formula, system, theory, "Δμz per cell (z outward, surface after the step minus surface before, any gaseous product removed) [e Å]"
"otherwise H-covered Si(001)-2×1, with its top layer of Ge", "reaction B(C2H5)2* → BH(C2H5)* + C2H4(g) (β-hydride elimination; the group's β H atom goes to the B atom that bore the alkyl) at the two atoms of one dimer (Ge-B(C2H5)2 and Ge-H), 2.36 nm² cell", r2SCAN+rVV10, -0.11